Computed values

When NiAgBi2 [P-3m1] is calculated with r2SCAN+rVV10, the volume per atom is 22.2 Å³/atom.